Simulation summary

GGA-PBE gives the orthorhombic TaW (010) surface (space group Cmmm) (13.9 Å thick film) a surface energy per unit area of 2.72 J m-2.